Calculated properties

According to PBE, Be2TaVB2 (space group P-6m2) has a density of states within about 0.4 eV of the Fermi level of 0.161 states/eV per atom.